Computed values

Crystal; Space group; Case; Functional; Remark; Result
MnZrO2Br2; No. 25; -; rev-vdW-DF2; doubtful; hole conductivity effective mass (directional harmonic mean) 1.673 m0
PbGeSi2O8; No. 5; -; PW91; doubtful; hole conductivity effective mass (directional harmonic mean) 4.467 m0
Zn4GeSiO8; No. 82; +2% axial strain along [110] at fixed cross-section; r²SCAN; doubtful; hole conductivity effective mass (directional harmonic mean) 3.135 m0
MgZnSn2O6; R3; +1.5% biaxial strain in the (0001) plane, other dimensions held; GGA-PBEsol; doubtful; hole conductivity effective mass (directional harmonic mean) 1.978 m0
TaVO5; No. 8; -; GGA-PBE; -; hole conductivity effective mass (directional harmonic mean) 2.224 m0
fluorite thorium oxide; -; biaxially strained by -2% in the (001) plane; DFT-LDA; doubtful; hole conductivity effective mass (directional harmonic mean) 1.190 m0
Cd3BeS2Se2; No. 35; -; GGA-PBEsol; doubtful; hole conductivity effective mass (directional harmonic mean) 0.935 m0
ZrPtS2Se2; No. 10; -; PBE+D3(BJ); -; hole conductivity effective mass (directional harmonic mean) 0.467 m0
Hf3SnO8; No. 121; -; r²SCAN+SOC; -; hole conductivity effective mass (directional harmonic mean) 1.605 m0
Ba2SrTi3O9; No. 65; ε_[100] = +1.6%, uniaxial; r²SCAN; -; "hole conductivity effective mass (directional harmonic mean) 1.243 m0; ΔE vs. the undeformed cell 2.758 meV per atom; uniaxial stress (tension positive) 4.642 GPa"
KYHg2Cl8; No. 8; -; GGA-PBE; doubtful; hole conductivity effective mass (directional harmonic mean) 5.714 m0
AgSbCl4; No. 12; biaxially strained by +2% in the (100) plane; vdW-DF-cx; doubtful; hole conductivity effective mass (directional harmonic mean) 2.148 m0
CdGeO2; No. 99; P = 1 GPa; rev-vdW-DF2; doubtful: it relaxed to a cell whose proportions differ from the given one's by over 8%; hole conductivity effective mass (directional harmonic mean) 1.107 m0
HfCl4 (hafnium tetrachloride); No. 13; -; r²SCAN; doubtful; hole conductivity effective mass (directional harmonic mean) 1.771 m0
Y2ScIn3N6; No. 5; ε_[001] = +0.8%, uniaxial; GGA-PBEsol; doubtful; hole conductivity effective mass (directional harmonic mean) 0.558 m0
Ge7Si3; No. 160; -; GGA-PBE; -; hole conductivity effective mass (directional harmonic mean) 0.078 m0
K3Cu3As2; No. 166; biaxially strained by -1.5% in the (0001) plane; r²SCAN; -; "hole conductivity effective mass (directional harmonic mean) 0.768 m0; ΔE vs. the undeformed cell 1.877 meV per atom; mean biaxial stress (tension positive) -0.744 GPa"
HgVSe2S; -; sheet, on the lattice of HgPSe2S; GGA-PBEsol; doubtful; hole conductivity effective mass (directional harmonic mean) 4.705 m0
CuPt-ordered GaAlAs2; -; -; WC; -; hole conductivity effective mass (directional harmonic mean) 0.168 m0
BaCl2; P-62m; -; DFT-LDA; -; hole conductivity effective mass (directional harmonic mean) 1.073 m0
SnGe2Si3N8; No. 6; -; optB88-vdW; doubtful; hole conductivity effective mass (directional harmonic mean) 2.681 m0
Ti2N2O; Cmc21; on the lattice of Ge2N2O; GGA-PBEsol; -; hole conductivity effective mass (directional harmonic mean) 2.568 m0
AuI (gold monoiodide); -; 2D form; DFT-LDA; -; hole conductivity effective mass (directional harmonic mean) 0.415 m0
KLiHI; P4mm; -1.5% biaxial strain in the (100) plane; PBE+D3(BJ); doubtful; hole conductivity effective mass (directional harmonic mean) 0.603 m0